{"formula": "beta-silicon nitride", "sg": "No. 176", "case": "substitutional oxygen on the nitrogen site (site 1 of 2), 1/16 substitution", "xc": "PBE", "unit cell dimension a [Å]": 7.711, "c-axis lattice parameter [Å]": 2.949, "average bond length at the dopant site (3 nearest neighbors) [Å]": 1.830, "volume change per atom [%]": 1.113}
{"formula": "LaYNb2O8", "sg": "C2", "xc": "PBEsol", "unit cell dimension a [Å]": 7.118, "length of lattice vector b [Å]": 11.16, "c-axis lattice parameter [Å]": 5.111}
{"formula": "cubic lead fluoride", "xc": "r2SCAN", "unit cell dimension a [Å]": 5.919, "experiment": "a = 5.927 Å (β, fluorite type)"}
{"formula": "Si4TaTi2Zr", "sg": "No. 6", "xc": "PBEsol", "unit cell dimension a [Å]": 5.060, "length of lattice vector b [Å]": 3.687, "c-axis lattice parameter [Å]": 6.548, "crystal density [g/cm³]": 6.528, "mean NN distance [Å]": 2.500, "average distance between Ta and its 7 nearest neighbours [Å]": 2.688}
{"formula": "tantalum", "sg": "No. 229", "xc": "PBEsol", "unit cell dimension a [Å]": 3.283, "crystal density [g/cm³]": 16.98, "mean NN distance [Å]": 2.843, "closest atom–atom distance [Å]": 2.843, "experiment": "a = 3.3 Å (bcc, bulk), density 16.4 g/cm³ (298 K)"}
{"formula": "InAlPAs", "sg": "P3m1", "case": "Fe substituting for Al, 1 in 9", "xc": "PBEsol", "unit cell dimension a [Å]": 4.048, "c-axis lattice parameter [Å]": 6.726, "average bond length at the dopant site (4 nearest neighbors) [Å]": 2.363, "volume change per atom [%]": -0.801}
{"formula": "CdB2ZrO6", "sg": "R-3", "case": "Ge substituting for B, 1 in 8", "xc": "PBE", "unit cell dimension a [Å]": 5.025, "c-axis lattice parameter [Å]": 15.95, "average bond length at the dopant site (3 nearest neighbors) [Å]": 1.810, "volume change per atom [%]": 2.418}
{"formula": "AsGaPTl", "sg": "No. 25", "xc": "PBEsol", "unit cell dimension a [Å]": 4.081, "length of lattice vector b [Å]": 4.123, "c-axis lattice parameter [Å]": 5.883}
{"formula": "PtSSe", "sg": "No. 156", "xc": "rev-vdW-DF2", "unit cell dimension a [Å]": 3.687, "c-axis lattice parameter [Å]": 4.894, "crystal density [g/cm³]": 8.823, "mean NN distance [Å]": 2.463, "average interlayer spacing [Å]": 4.894}
{"formula": "CuAl2-type diiron boride", "xc": "PBE", "unit cell dimension a [Å]": 5.051, "c-axis lattice parameter [Å]": 4.231, "crystal density [g/cm³]": 7.536, "mean NN distance [Å]": 2.145, "average distance between Fe and its 15 nearest neighbours [Å]": 2.489, "experiment": "a = 5.109, c = 4.248 Å (CuAl2 type), density 7.43 g/cm³"}
{"formula": "SnHf3O8", "sg": "P3m1", "xc": "LDA", "unit cell dimension a [Å]": 6.271, "c-axis lattice parameter [Å]": 10.23}
{"formula": "CdB4Sn", "sg": "Pmmm", "xc": "r2SCAN", "unit cell dimension a [Å]": 3.114, "length of lattice vector b [Å]": 4.232, "c-axis lattice parameter [Å]": 5.412}